LC-ωPBE-D3(BJ)/SMD//B3LYP-D4 predicts that the aqueous cleavage of the Si-O bond of SiF-O at a corner of the cage Si4O6, whose other corners bear H (a cluster model of SiO2) by H3PO4 (3 further explicit waters, etchant at 1 mol/L, associative path) (remark: this method missed its lab check) has a G(reactant complex) − G(separated reactants) at 25 °C of 29.5 kJ/mol, an activation free energy from the separated reactants to the first transition state (Si–O bond formation) at 25 °C of 36.7 kJ/mol, a Gibbs free energy at 25 °C of adduct intermediate Int1 referenced to the infinitely separated reactants of 21.4 kJ/mol, a G_rel(TS2) at 25 °C (Si–O bond making, isolated reactants = 0) of 30.0 kJ/mol, a ΔG(IM2) relative to isolated reactants (adduct, T = 25 °C) of 6.3 kJ/mol and a Gibbs free energy of the third intermediate (adduct) relative to the separated reactants at 25 °C of 15.2 kJ/mol.
rev-vdW-DF2//r²SCAN+rVV10 predicts that the removal of one surface atom as InCl3(g) on initially bare amorphous InGaZnO4, after replacing 6.0 O per nm² by 2 Cl each (1.16 nm² cell) (remark: not checked against measurements; a rebuilt layer, which a real surface needn't reach; an upper bound; one patch of a glass that a learned potential made) has a ΔE_rem (minimum over sites found, any ligands supplied by the surface) of 0.96 eV.
rev-vdW-DF2 predicts that solid Ti(C14H24N)(C7H7) (C14H24N has SMILES Cc1c(C(C)(C)C)[n-]c(C(C)(C)C)c1C, C7H7 has SMILES C1=CC=C[CH-]C=C1) (molecular crystal, space group P212121, 4 formula units per primitive cell, hypothetical packing copied from the Zr analogue) (remark: this method missed its lab check on differences between like compounds; this functional's sublimation energies depend on the pseudopotentials) has an E_sub (no ZPE or thermal corrections) of 125.2 kJ/mol, an estimated sublimation enthalpy ΔH_sub at 298 K (static ΔE_sub − 2RT) of 120.2 kJ/mol, an energy required to separate the crystal into isolated molecules frozen at their crystal geometry of 129.0 kJ/mol and a negative of the monomer deformation energy in the crystal (−E_def) of -3.8 kJ/mol.
transition-state theory with Eckart tunneling on ωB97M-V//ωB97X-D3(BJ) gives the gas-phase silylation Mo(CH2CHCH2)Cp(CO)2 + SiH4 → Mo(SiH3)Cp(CO)2 + CH3CHCH2 (remark: not checked against measurements; part of the path wasn't followed, so the barrier may be higher) a log10 rate constant (cm3 molecule-1 s-1, 100 °C, high-P limit) of -29.6, a log10 rate constant (cm3 molecule-1 s-1, 200 °C, high-P limit) of -26.1, a log10 rate constant (cm3 molecule-1 s-1, 300 °C, high-P limit) of -23.7 and a log10 rate constant (cm3 molecule-1 s-1, 400 °C, high-P limit) of -22.0.
rev-vdW-DF2 predicts that an ordered monolayer of the silanetriol C2H8O3Si (O-H* + R-Si(OH)3 → O-Si(OH)2R* + H2O, R = ethyl) on β-phase Si₃N₄(0001) (areal densities: OH 6.0 nm⁻², NH 6.0 nm⁻²) (4 molecules per nm², 2 per cell) (remark: this kind of calculation missed its lab check; such changes were mostly too negative; the silanes aren't cross-linked) has a coating-induced vacuum level shift without band bending of -1.66 eV.
HSE06+rVV10 on r²SCAN+rVV10 geometries gives lone strontium atom on a free-standing one-layer 1H-MoS₂ membrane with one missing S atom in the top face (where it lands from above, in a periodic sheet of 80 atoms) an energy of the highest occupied state referenced to the atom-side vacuum level of -5.12 eV and a lowest unoccupied level relative to vacuum on the atom side of -3.68 eV.
rev-vdW-DF2 predicts that the band of the O-H stretch of hydrogen-bonded OH bonded to Si (12 modes per cell) on 4H-SiC(0001) surface with each topmost Si atom terminated by one OH group (1.0 nm² cell) (remark: an idealized termination) has a harmonic vibrational frequency (intensity-weighted average) of 3487 cm-1.
r²SCAN + SOC + Boltzmann transport with a constant mean free path gives Pt2Si3 in P63/mmc (r2SCAN structure) (remark: the same calculation in r2SCAN missed its lab check) an ordinary low-field Hall coefficient RH for B ∥ a at 295 K (negative for electrons) of 2.56 ×10⁻¹⁰ m³/C, an ordinary Hall coefficient R0 in the low-field limit (T = 295 K, H ∥ c, negative for electrons) of 0.202 ×10⁻¹⁰ m³/C and an ordinary ⟨RH⟩ (295 K, B → 0, orientation average) of 1.77 ×10⁻¹⁰ m³/C.
DFT (r2SCAN) predicts that Zr on Al's site in wurtzite AlN in P63mc (in its lowest form at each charge) (remark: not checked against measurements) has a minimum eigenvalue of the elastic dipole tensor P(q = -1), electron chemical potential at the VBM (positive for a defect that expands the host) of 3.5 eV, an intermediate principal component of the defect elastic dipole in charge state -1, Fermi energy at the valence-band maximum, positive for a defect that expands the host of 21.0 eV and a most positive principal value of the elastic dipole tensor for charge state -1, Fermi level pinned at the VBM (positive for an expansive defect) of 21.0 eV.
r²SCAN+rVV10 predicts that the reaction C3H9Si* + H2O → C3H10OSi + H* at a full inhibitor layer of (diethylamino)trimethylsilane (bound by SiMe3(NEt2) + H* → SiC3H9* + C4H11N; 2.5 per nm²) on amorphous HfO₂ surface bearing 6.7 OH groups per nm² (1.19 nm² cell) (remark: one patch of a glass that a learned potential made) has a Bader charge of the reacting Si atom at the transition state of 3.04 e and a Bader charge of the reacting H atom at the transition state of 0.63 e.
DFT (r2SCAN) gives an In atom (bonded to 5 O; to 6 O without the defect; 3.88 Å from the defect) at an O vacancy (charge +2; the missing O was bonded to 4 In; nearest metals In at 2.1 Å, In at 2.2 Å, In at 2.3 Å, In at 2.7 Å and In at 3.5 Å) in amorphous In2O3 (remark: such values missed their lab check, which had only other elements; a learned potential made the glass; the structure isn't a minimum in HSE06; includes a lasting rearrangement of the glass) a ¹¹⁵In quadrupolar coupling constant C_Q of 240 MHz and a quadrupole asymmetry parameter η of 0.35.
DFT (r2SCAN) gives an O atom (bonded to 1 Al at 1.76 Å and 2 Hf at 2.03 to 2.08 Å; bonded to the added Al; 4.0 Å into the amorphous HfO2 from the electrode's outer plane) at Al on Hf's site (3.1 Å into the amorphous HfO2 from the electrode's outer plane) in a stack of amorphous HfO₂ capacitor with TiN(001) electrodes and 5.2 excess O atoms per nm² (remark: one small model of the interface; the stack has a lower, rebuilt form; includes a wider rearrangement of the stack) a ground-state QTAIM charge of O of -1.44 e and an occupancy gain of the atom carrying the core hole (states within about ±1 eV of EF) of 0.00.